bare Mo(110) versus amorphous SiO2 with 4.1 OH per nm², initial uptake of HfCl4 with no inhibitor, precursor at 10 Pa by transition-state theory on rev-vdW-DF2//r2SCAN+rVV10 (no better than guessing on published processes) (remark: this method missed its lab check on sticking probabilities; first steps on ideal surfaces, not a film's selectivity; one patch of a glass that a learned potential made; the slab has a lower form; this approach missed its lab check on selectivity; uptake on Mo(110) may be too high) -> orders of magnitude by which uptake on Mo(110) is faster than on SiO2 at 150 °C 0.1, orders of magnitude by which uptake on Mo(110) is faster than on SiO2 at 250 °C 0.4, orders of magnitude by which uptake on Mo(110) is faster than on SiO2 at 350 °C 1.0